W at the Σ7 (321)[-111] symmetric tilt grain boundary in fcc Cu (substituting for Cu 1.8 Å from the boundary plane, one solute atom per 0.96 nm²) was studied in r2SCAN meta-GGA (remark: this method missed its lab check), where its segregation energy from a substitutional site in bulk Cu (negative if bound) equals -0.47 eV.